Computed values

Crystal & System & Functional & Remark & Mean jump distance along the easiest infinite diffusion path [angstrom] \\
\hline
single O atom inserted into amorphous Ni$_{50}$Zr$_{50}$ & averaged over structural models & r²SCAN on a learned potential's geometries & a learned potential made the glass & 1.5 \\
single H atom inserted into amorphous W$_{64}$B$_{20}$N$_{16}$ & averaged over structural models & r²SCAN on a learned potential's geometries & a learned potential made the glass & 1.4 \\
single N atom inserted into amorphous Ir$_{45}$Ta$_{55}$ & averaged over structural models & r²SCAN on a learned potential's geometries & a learned potential made the glass & 1.4 \\